{"formula": "hydroxyl-terminated monoclinic HfO2(-111) with 2.3 terminal and 2.3 bridged OH per nm²", "case": "band of the Mo-O stretch of O bonded to Mo (one mode per cell) at the reacting site after the step O-H* + O-MoO2Cl* → (O)2MoO2* + HCl (earlier: MoO2Cl2 binds at O-H and loses Cl as HCl), A_cell = 1.3 nm²", "xc": "PBEsol", "remark": "other bonds also changed, which the equation doesn't show; the product may have lower forms", "mean bond length ⟨r⟩ of the stretching bonds [Å]": 1.689}